Compound  Symmetry  Functional  Computed band-gap energy [eV]
RhPt2Cu  I4/mmm  HSE  0.00
LiBaBiS3  P21/m  HSE  2.48
Ba2SrAs4  Fdd2  HSE  1.18
Ga2AlAsTe3  Cm  HSE  0.84
Cs2AgAmCl6  Fm-3m  HSE  2.45
Sr2AuAs2  C2/m  HSE  0.00
BaMn3(BO3)4  R32  HSE  0.00
C3H7KN8O4  P-1  HSE  4.29
K4HgPu3O12  Im-3m  r²SCAN  0.09
BaAu4In2  I4/mmm  HSE  0.00
BaHfSe3  C2/c  HSE  0.54
BeP2  C2/c  HSE  1.55
Li3Sc2TiS6  C2/m  HSE  1.66
LaFeGeN  P4/nmm  HSE  0.00
Co2TaTe2  Pnma  HSE  0.00
C11H15N5O3S  P2_1  HSE  4.14